Simulation summary

Formula; Symmetry; System; Method; Result
Al2CuIr; P-6m2, #187; keeping the NiCuAl2 lattice; r²SCAN; "mean distance to the nearest neighbour 2.507 Å; mean distance from the Ir site to its 12 nearest neighbours 2.639 Å"
Ga2Cs2BrCl5; P1, #1; (001) in-plane biaxial strain of +2%, no out-of-plane cell relaxation; GGA-PBEsol; "mean distance to the nearest neighbour 2.520 Å; shortest distance from Cs to its first shell of neighbours 3.528 Å; longest distance from Cs to its first shell of neighbours 3.984 Å"
ScZrAu6; P4/mmm; on the lattice of ScZrRh6; r²SCAN; "mean distance to the nearest neighbour 2.755 Å; mean distance from the Au site to its 12 nearest neighbours 2.767 Å"
L21 AlPd2Zr; -; (001) in-plane biaxial strain of +3%, no out-of-plane cell relaxation; r²SCAN; "mean distance to the nearest neighbour 2.837 Å; shortest distance from Pd to its first shell of neighbours 2.837 Å; longest distance from Pd to its first shell of neighbours 2.837 Å"
GaK2F5; P4/mmm, #123; keeping the K2AlF5 lattice; r²SCAN; "mean distance to the nearest neighbour 2.096 Å; mean distance from the Ga site to its 6 nearest neighbours 1.864 Å"
Si7C; Pmm2, #25; keeping the Ge7C lattice; r²SCAN; "mean distance to the nearest neighbour 2.223 Å; mean distance from the Si site to its first shell of neighbours 2.363 Å"
SnRhSr; P4/nmm, #129; +3% strain along [110], no Poisson relaxation; r²SCAN; "mean distance to the nearest neighbour 2.886 Å; shortest distance from Sr to its first shell of neighbours 3.277 Å; longest distance from Sr to its first shell of neighbours 3.444 Å"
PdKCs2Cl5F; Cm, #8; keeping the Rb2KPdCl5F lattice; r²SCAN; "mean distance to the nearest neighbour 2.491 Å; mean distance from the Cs site to its first shell of neighbours 3.176 Å"